First-principles data

| Formula | Symmetry | Method | Remark | Calculated optical bandgap at the G0W0/BSE level [eV] | measured |
|---|---|---|---|---|---|
| Sr3Al2O6 | I4/mmm | G0W0 with the Bethe-Salpeter equation (from r2SCAN) | estimated for the indirect exciton, with the direct one at 3.93 eV | 3.73 | Sr3Al2O6 (Pa-3): band gap 6.3 eV |